Calculated properties

According to DD-RSH-CAM, B incorporated on the S sublattice in ordered ZnSe0.25S0.75 (#215) (atomically ordered alloy) (remark: this charge state isn't settled) has a d_min(B–Zn), q = -1 of 2.11 angstrom, a magnitude of the B displacement from its lattice site for defect charge -1 of 0.00 angstrom, a d_min(B–Zn), q = -2 of 2.04 angstrom and a magnitude of the B displacement from its lattice site for defect charge -2 of 0.00 angstrom.